A Ga atom (neighbours O at 1.81, 1.82, 1.90 and 1.90 Å; nearest metal Ga at 2.98 Å) in amorphous InGaZnO4 of low density (5.24 g/cm³) (defect-free, quenched sample 5) was studied in DFT-r2SCAN (remark: not checked against measurements; a learned potential made the glass), where its initial-state Ga 1s core-level binding energy shift relative to the Ga average in the defect-free film equals 0.03 eV.